Calculations on a free-standing 2D crystal of Sb$_{3}$GaSeS$_{3}$Te$_{2}$ [Cm] (layer number N = 1) with PBEsol+D3(BJ) (remark: doubtful) yield an IP of 5.54 eV.

Calculations on the (10$\bar{1}$0) surface plane of ScAlN$_{2}$ [R$\bar{3}$m] (4.4 Å slab) with HSE06 yield an IP of 3.95 eV.

With PBEsol, we obtain for the (10$\bar{1}$0) surface plane of Ca$_{2}$NH [P$\bar{3}$m1] (12.0 Å slab) an IP of 2.06 eV.

Calculations on a free-standing 2D crystal of PtSe$_{2}$ with LDA yield an IP of 6.09 eV.

With LDA, we obtain for a sheet of CaHBr [P4/nmm] (1 layer) an IP of 6.87 eV.

With PBEsol, we obtain for the (110) surface plane of MgSnP$_{2}$ [I$\bar{4}$2d] (4.2 Å slab) an IP of 5.54 eV.

With PW91, we obtain for the (001) surface plane of MgHf$_{2}$O$_{5}$ [Cmcm] (10.5 Å slab) an IP of 5.55 eV.

With PBE0@PBE, we obtain for the (11-20) surface of MgZnO2 [R-3m] (6.1 Å film) an IP of 6.70 eV.

With PBE, we obtain for the (10$\bar{1}$0) surface plane of hexagonal GaN (11.0 Å slab) an IP of 5.82 eV. As measured, GaN (P63mc) has an ionisation energy of 7.5 eV (p-type; sum of electron affinity and band gap).

Calculations on a sheet of γ-GaSe [R3m] (2 layers) with rev-vdW-DF2 yield an IP of 5.68 eV. Experimentally, GaSe (phase not stated) has an ionisation energy of 5.4 eV.

Calculations on the (11$\bar{2}$0) surface plane of CuInPI [R3m] (6.2 Å slab) with PBEsol yield an IP of 4.83 eV.

With r2SCAN+D3(BJ), we obtain for a sheet of BiSbSeTe2 [P2/m] (1 layer) an IP of 5.29 eV.

Calculations on the (11$\bar{2}$0) surface plane of Ga$_{2}$NAs [P3m1] (3.6 Å slab) with PBE yield an IP of 5.26 eV.

With PBEsol, we obtain for the (010) surface plane of aragonite-type PbCO$_{3}$ (5.2 Å slab) an IP of 6.67 eV.

Calculations on the (100) surface of alpha-MgH2 [P42/mnm] (13.5 Å film) with PBE+D3(BJ) yield an IP of 6.01 eV.

With PBE0@PBE, we obtain for a (110) slab of ZnSe (about 8 Å thick, with oxygen in place of the outermost selenium) an IP of 6.53 eV.

With MS2, we obtain for a (001) slab of SiO$_{2}$ (about 9 Å thick, with selenium in place of the outermost oxygen) an IP of 6.72 eV.

Calculations on a free-standing 2D crystal of beta-H$_{2}$CdO$_{2}$ (4 ML) with PBE+D3(BJ) yield an IP of 4.30 eV.

Calculations on the (110) surface plane of cubic BP (14.4 Å slab) with revPBE yield an IP of 5.43 eV.

With r2SCAN, we obtain for the (010) surface plane of Sr$_{2}$PdO$_{3}$ [Immm] (7.9 Å slab) an IP of 3.39 eV.

Calculations on a free-standing 2D crystal of GeBi$_{2}$Te$_{4}$ [R$\bar{3}$m] (layer number N = 1) with rVV10 yield an IP of 5.37 eV.

Calculations on the (110) surface plane of anatase (TiO$_{2}$) (12.0 Å slab) with r2SCAN+rVV10 yield an IP of 7.06 eV. When TiO2 (anatase, I41/amd) is measured, the ionisation energy is 7.3 eV (valence band maximum relative to vacuum).

Calculations on the (110) surface plane of gamma-CuCl (9.6 Å slab) with PBE yield an IP of 5.23 eV.

Calculations on the (11-20) surface of wurtzite HgS [P63mc] (8.3 Å film) with PBE yield an IP of 5.70 eV. When HgS (phase not stated) is measured, the ionisation energy is 5.9 eV (photoelectric threshold).